Computed values

Calculations on orthorhombic Nb3Mo3Al2 (Pmm2, #25) (uniaxial strain ∥ [100]: +1.6%) with DFT-PBEsol yield a density of states within about 0.2 eV of the Fermi energy of 0.918 states/eV per atom, a ΔE vs. the undeformed cell of 3.477 meV atom⁻¹ and a uniaxial tensile stress (negative in compression) of 4.467 GPa.
With DFT-r2SCAN, we obtain for orthorhombic TiNbMo2 (Imm2, #44) (uniaxial strain ∥ [100]: -0.8%) a density of states within about 0.2 eV of the Fermi energy of 0.814 states/eV per atom, a mean Fermi speed of 4.367 10⁵ m/s, a ΔE vs. the undeformed cell of 0.823 meV atom⁻¹ and a uniaxial tensile stress (negative in compression) of -1.888 GPa.
Calculations on hexagonal Ti6GaPb (P-6m2, #187) (pressurized to 8 GPa) with r²SCAN+SOC (remark: doubtful) yield a density of states within about 0.2 eV of the Fermi energy of 0.684 states/eV per atom.
With DFT (LDA), we obtain for hexagonal ScRuP (P-62m, #189) ((0001) plane strained biaxially by +2%) a density of states within about 0.2 eV of the Fermi energy of 0.361 states/eV per atom.
Calculations on GaInNAs (R3m) with optB88-vdW yield a density of states within about 0.2 eV of the Fermi energy of 0.238 states/eV per atom and a mean Fermi speed of 8.548 10⁵ m/s.
With DFT-PBEsol, we obtain for PbNbO3 (Pm-3m) a density of states within about 0.2 eV of the Fermi energy of 0.394 states/eV per atom.
With RPBE, we obtain for an isolated sheet of TaWSe4 a density of states within about 0.2 eV of the Fermi energy of 0.551 states/eV per atom.
With TPSS, we obtain for rhombohedral Sn (R-3, #148) a density of states within about 0.2 eV of the Fermi energy of 0.187 states/eV per atom.